Simulation summary

Ca3N2(100) surface in C2/m, d_slab = 4.9 Å by r2SCAN+rVV10 => ionization energy 2.63 eV
Co3Cr(100) surface in I4/mmm, d_slab = 3.5 Å by SevenNet-0 (machine-learned potential) => surface energy 2.14 J/m2
NbNiSi in P4/nmm by MS-B86bl (remark: doubtful: it includes the strain energy of another functional's geometry) => formation energy -0.69 eV/atom
AsBa2OPZn2(010) surface in Cm, d_slab = 4.0 Å by GAM => electron affinity 2.63 eV
Al4MgSr(10-10) surface in P6/mmm, d_slab = 16.1 Å by DFT (r2SCAN) => surface energy 1.08 J/m2
InLa4Te3 in I4/mmm, Pb-on-In substitution (Pb_{In}), 1 in every 4 substituted by DFT-PBEsol => substitution energy -0.58 eV
YSc4InN6 in P3m1, neutral In-on-Sc antisite (site 1 of 4), 36-atom cell by hybrid DFT (HSE06) => theoretical widest gap near the Fermi level 1.526 eV, theoretical gap between filled and empty levels 1.526 eV
B2 FeSi(110) surface, d_slab = 13.5 Å by rMS-RPBEl (remark: doubtful: it includes the strain energy of another functional's geometry) => surface energy 1.96 J/m2
Cu4MoTaTi6 in I4/mmm by EAM (force field) (remark: doubtful: it relaxed to a cell whose proportions differ from the given one's by over 8%) => bulk modulus 127 GPa
Ta15W in Pm-3m, vanadium-on-Ta substitution (site 1 of 4), 1 in every 30 substituted by SevenNet-l3i5 (machine-learned potential) => substitution energy 0.41 eV
delta-AuSn in P63/mmc, Li substituting for Au, 1 in 16 by DFT (r2SCAN) (remark: doubtful) => density of states within about 0.4 eV of the Fermi level 0.308 states/eV per atom
SiTi5 in R32 by BEEF-vdW (remark: doubtful: it includes the strain energy of another functional's geometry) => formation energy -0.29 eV/atom
AlMn(110) surface in Pm-3m, d_slab = 10.3 Å by DFT (r2SCAN) => work function 4.46 eV
Ca2GaZn7 in P-4m2, neutral Ca vacancy defect (Vac_{Ca}), periodic cell with 30 atoms by DFT (r2SCAN) => density of states within about 0.4 eV of the Fermi level 0.396 states/eV per atom
alpha-As2Se3, Te-on-Se substitution (Te_{Se}) (site 1 of 3), 1 in every 24 substituted by HSE06+D3(BJ) => theoretical widest gap near the Fermi level 1.526 eV, theoretical gap between filled and empty levels 1.526 eV; vs lab value: undoped As2Se3 (P21/c): band gap = 2.1 eV (crystalline)
BiInO4 in P2/c, Zn-on-In substitution (Zn_{In}), 1 in every 4 substituted by MACE-MPA-0+D3(BJ) (machine-learned potential) => substitution energy 2.18 eV
GaIn3Se4 in P-6m2, P-on-Se substitution (P_{Se}) (site 1 of 4), 1 in every 24 substituted by r2SCAN+D3(BJ) => lattice constant a 3.951 Å, lattice constant c 33.23 Å, mean distance from the doped site to its 3 nearest neighbours 2.361 Å, change in volume per atom -0.902 %
IrRuSc2(110) surface in Fm-3m, d_slab = 4.5 Å by TM => work function 4.23 eV
FeSiTi in Pnma, neutral Fe vacancy defect (Vac_{Fe}), 24-atom host supercell, chemical potentials taken from the elemental phases by SevenNet-l3i5 (machine-learned potential) => formation energy 1.46 eV
CaLa9Y2 in P4/mmm, neutral La vacancy defect (Vac_{La}) (site 4 of 4), 24-atom host supercell, chemical potentials taken from the elemental phases by DFT (r2SCAN) => formation energy 1.44 eV
Co2NiY3(110) surface in P4/mmm, d_slab = 4.7 Å by DFT-PBEsol (remark: doubtful) => density of states within about 0.2 eV of the Fermi level 1.047 states/eV per atom
AgAu3Sn(010) surface in C2/c, d_slab = 14.8 Å by hybrid DFT (HSE06) (remark: doubtful: it includes the strain energy of another functional's geometry) => surface energy 0.88 J/m2
CoF6Os(11-20) surface in R-3, d_slab = 10.4 Å by DFT-PBEsol => net magnetic moment 0.75 μB/atom
Fe4P4Ti3 in Immm, vanadium-on-Ti substitution (6-fold site), 1 in every 9 substituted by DFT (r2SCAN) => lattice constant a 3.548 Å, lattice constant b 6.309 Å, lattice constant c 11.69 Å, mean distance from the doped site to its 6 nearest neighbours 2.549 Å, change in volume per atom -0.560 %